WO3 (tungsten trioxide) [P4/mmm], neutral W vacancy (V(W)), under +2% of biaxial strain in the (001) plane, 32-atom cell, O-rich by DFT (PBEsol) -> energy of formation 9.34 eV
TaWS3Te [P3m1], neutral Te antisite on the W site (Te(W)), 24-atom cell, from the pure elements by r2SCAN+rVV10 -> energy of formation 4.47 eV
SnSi4C [P3m1], neutral Si vacancy (next to 3 C and 1 Si), under -1.6% of biaxial strain in the (0001) plane (on the ordered crystal's own axes), 24-atom cell, from the pure elements by PET-OMat-S (machine-learned potential) -> energy of formation -1.02 eV
WMo3Te8 [Pmm2], neutral Te vacancy (site 2 of 4), 24-atom cell, from the pure elements by DFT (LDA) (remark: doubtful: it includes the strain energy of another functional's geometry) -> energy of formation 3.26 eV
Ti4HgPbC2 [P-6m2], neutral Hg antisite on the Pb site (Hg(Pb)), 32-atom cell, from the pure elements by DFT (PBE) (remark: doubtful: it includes the strain energy of another functional's geometry) -> energy of formation -0.46 eV
GeBi2Sb2Te7 [P3m1], neutral Sb vacancy (V(Sb)) (site 1 of 2), 36-atom cell, from the pure elements by DFT (LDA) (remark: doubtful: it includes the strain energy of another functional's geometry) -> energy of formation 2.50 eV
ordered MoS0.5Te1.5 [P3m1], neutral S vacancy (V(S)), 24-atom cell, from the pure elements by DFT (LDA) (remark: doubtful: it includes the strain energy of another functional's geometry) -> energy of formation 4.07 eV
Cu2ZnSnSe4 (CZTSe) [I-42m], neutral Cu antisite on the Sn site (Cu(Sn)), 32-atom cell, from the pure elements by DFT (PBE) -> energy of formation 1.15 eV